Computed values

Task: estimate the r2SCAN+rVV10//rev-vdW-DF2 result for the reaction Ni(acac)2* → Ni(CH3C(O)CHC(CH2)O)(acac)* + H* on Al-terminated Ni2Al3(10-11) (acac: acetylacetonate) (remark: this method puts whole depositions too far uphill).
Answer: reaction energy (each species adsorbed separately) -0.18 eV

Task: estimate the LAK on r2SCAN geometries result for a Ga atom (bonded to 4 O; 2.66 Å from the defect) at an O vacancy (charge +2; the missing O was bonded to 3 Ga; nearest metals Ga at 2.4 Å, Ga at 2.5 Å, Ga at 2.7 Å, Ga at 3.1 Å and Ga at 3.7 Å) in amorphous Ga$_{2}$O$_{3}$ (remark: such values missed their lab check; a learned potential made the glass; includes a lasting rearrangement of the glass).
Answer: quadrupole coupling C_Q of ⁷¹Ga -13.7 MHz

Q: What does DD-r2SCAN give for a nearest-neighbor Ti$_{\mathrm{Hf}}$–v$_{\mathrm{O}}$ pair in monoclinic HfO$_{2}$ (on the O site with 3 Hf neighbours at a mean 2.08 Å, net spin 0 μB at charge +2 and 1 μB at charge +1) (remark: the host also self-traps holes; such values missed their lab check)?
A: The vertical emission energy if radiative (hole capture at charge +1) is 2.32 eV and the vertical photoionization energy (hole release from charge +2) is 4.49 eV.

Q: What does PBEsol on rescaled r2SCAN geometries give for He$_{\mathrm{i}}$ in Pd (Fm$\bar{3}$m, no. 225) (under 1 bar of He, if no compound forms) (remark: not checked against measurements; run without spin, though r2SCAN would give the crystal moments)?
A: The log10 of the solubility in He atoms per host atom (100 °C) is -58.1, the log10 of the solubility in He atoms per host atom (400 °C) is -34.4 and the log10 of the solubility in He atoms per host atom (800 °C) is -23.3.